Computed values

Q: What does HSE06 hybrid DFT give for a nanosheet of boron monoselenide?
A: The calculated widest gap near the Fermi level is 3.542 eV and the calculated gap between filled and empty levels is 3.542 eV.